double perovskite Sr<sub>2</sub>YOsO<sub>6</sub>; r2SCAN meta-GGA; shear modulus 73 GPa; Young's modulus 189 GPa
Co3Sn2S2 [R-3m]; r2SCAN meta-GGA; shear modulus 63 GPa; Young's modulus 158 GPa
La<sub>3</sub>Ni<sub>2</sub>Cu<sub>3</sub> [P-62m, no. 189]; r2SCAN meta-GGA; shear modulus 16 GPa; Young's modulus 44 GPa
LiYAsH [P4/nmm, no. 129]; r2SCAN+rVV10; shear modulus 36 GPa; Young's modulus 89 GPa
CaBeSbH [P3m1, no. 156]; r2SCAN meta-GGA; shear modulus 43 GPa; Young's modulus 103 GPa
γ-LiFeO<sub>2</sub>; r2SCAN meta-GGA; shear modulus 83 GPa; Young's modulus 208 GPa
BaPt<sub>5</sub>Ge<sub>2</sub> [Immm, no. 71]; r2SCAN meta-GGA; shear modulus 57 GPa; Young's modulus 150 GPa
Th<sub>2</sub>C<sub>2</sub>Sb [C2/m, no. 12]; r2SCAN meta-GGA; shear modulus 50 GPa; Young's modulus 129 GPa
ScNi4Au [F-43m]; r2SCAN meta-GGA; shear modulus 85 GPa; Young's modulus 221 GPa
Pd<sub>8</sub>In [I4/mmm, no. 139]; r2SCAN meta-GGA; shear modulus 48 GPa; Young's modulus 133 GPa
Co13Ni3 [Amm2]; r2SCAN meta-GGA; shear modulus 101 GPa; Young's modulus 265 GPa
Pr<sub>2</sub>Co<sub>2</sub>SnC [Immm, no. 71]; r2SCAN meta-GGA; shear modulus 34 GPa; Young's modulus 91 GPa
BaAl<sub>2</sub>Sb<sub>2</sub>O<sub>7</sub> [R32, no. 155]; r2SCAN meta-GGA; shear modulus 25 GPa; Young's modulus 65 GPa
CoMnV<sub>4</sub>O<sub>12</sub> [C2/m, no. 12]; r2SCAN+U; shear modulus 42 GPa; Young's modulus 103 GPa
Ti<sub>5</sub>Sb [C2/m, no. 12]; r2SCAN meta-GGA; shear modulus 48 GPa; Young's modulus 126 GPa
IrGa<sub>2</sub> [Cmcm, no. 63]; r2SCAN meta-GGA; shear modulus 84 GPa; Young's modulus 218 GPa